Calculated properties

At the LAK with a full core hole on r²SCAN geometries level, an O atom (neighbours Ga at 1.86 Å (which has 5 O), Ga at 1.89 Å (5 O), In at 2.11 Å (6 O)) in amorphous In-Ga-O with In:Ga = 1:5 (quenched sample no. 4, free of defects, convolved with a 1 eV broadening function, energies calibrated on the observed peak of ZnO) (remark: such values missed their lab check; a learned potential made the glass) shows an oxygen K-edge XAS onset (0.25 Mb cross-section threshold) of 532.27 eV, an E_centroid (O K-edge XAS, 528–548 eV) of 539.26 eV, an O K-edge XAS peak position (1st of 2 peaks) of 534.5 eV and an O K-edge photoabsorption peak location (no. 2 of 2) of 540.6 eV.

At the r²SCAN with half a core hole level, an O atom (neighbours Ga at 2.00 Å (which has 5 O), Zn at 2.10 Å (4 O), In at 2.14 Å (5 O), In at 2.43 Å (6 O); 1.91 Å from the defect) at an O vacancy (charge +2; the missing O was bonded to 2 In and 2 Ga; nearest metals Ga at 2.0 Å, Ga at 2.3 Å, In at 2.5 Å, In at 2.5 Å and Ga at 3.0 Å) in a-InGaZnO4 obtained at a quenching rate of 3 K ps⁻¹ (1 eV line broadening, absolute energy scale set by the measured peak of ZnO) (remark: such values missed their lab check; a learned potential made the glass) shows an oxygen K-edge XAS onset (0.25 Mb cross-section threshold) of 531.41 eV, an E_centroid (O K-edge XAS, 528–548 eV) of 538.27 eV, an O K-edge XAS peak position (1st of 3 peaks) of 534.8 eV, an O K-edge photoabsorption peak location (no. 2 of 3) of 538.1 eV and an energy position of peak 3 of 3 in the O K-edge absorption spectrum of 542.0 eV.

According to r²SCAN with a full core hole, an O atom (neighbours In at 2.03 Å (which has 5 O), In at 2.06 Å (6 O), In at 2.12 Å (6 O)) in amorphous In2O3 (defect-free, quenched sample 6, 1 eV broadening, energy scale calibrated to ZnO's measured peak) (remark: such values missed their lab check; a learned potential made the glass) has an oxygen K-edge XAS onset (0.25 Mb cross-section threshold) of 531.08 eV, an E_centroid (O K-edge XAS, 528–548 eV) of 538.41 eV, an O K-edge XAS peak position (1st of 5 peaks) of 533.1 eV, an O K-edge photoabsorption peak location (no. 2 of 5) of 535.1 eV, an energy position of peak 3 of 5 in the O K-edge absorption spectrum of 537.1 eV and a location of the 4th of 5 maxima in the O K-edge absorption cross-section of 539.2 eV.

According to r²SCAN with half a core hole, an O atom (neighbours Ga at 1.88 Å (which has 4 O), Zn at 1.94 Å (4 O), Zn at 2.05 Å (4 O), Zn at 2.27 Å (4 O); 2.79 Å from the defect) at an O vacancy (charge +2; the missing O was bonded to 4 Zn; nearest metals Zn at 2.1 Å, Zn at 2.6 Å, Zn at 2.7 Å, Zn at 2.8 Å and Zn at 3.4 Å) in amorphous Ga-Zn-O with Ga:Zn = 1:5 (1 eV line broadening, absolute energy scale set by the measured peak of ZnO) (remark: such values missed their lab check; a learned potential made the glass) has an oxygen K-edge XAS onset (0.25 Mb cross-section threshold) of 531.64 eV, an E_centroid (O K-edge XAS, 528–548 eV) of 538.98 eV, an O K-edge XAS peak position (1st of 4 peaks) of 536.1 eV, an O K-edge photoabsorption peak location (no. 2 of 4) of 537.9 eV, an energy position of peak 3 of 4 in the O K-edge absorption spectrum of 541.2 eV and a location of the 4th of 4 maxima in the O K-edge absorption cross-section of 547.1 eV.